Simulation summary

## CoRhMnSn (Fm-3m, cubic), configurationally random alloy
r2SCAN meta-GGA results
ΔHf: -0.4 eV per atom

## Nb2NiSe4S2 (C2/m)
r²SCAN+rVV10 results
ΔHf: -0.8 eV per atom